| crystal | space group | system | method | nearest-neighbour Nb–Se distance, charge state +3 [Å] | displacement of Nb from the lattice site in charge state +3 [Å] | nearest-neighbour Nb–Se distance, charge state +2 [Å] | displacement of Nb from the lattice site in charge state +2 [Å] | nearest-neighbour Nb–Se distance, charge state +1 [Å] | displacement of Nb from the lattice site in charge state +1 [Å] |
|---|---|---|---|---|---|---|---|---|---|
| ordered Mg$_{0.25}$Zn$_{0.75}$Se | P$\bar{4}$3m | Nb$_{Mg}$ defect, alloy with an ordered atomic arrangement | HSE06 | 2.42 | 0.02 | 2.48 | 0.01 | 2.53 | 0.00 |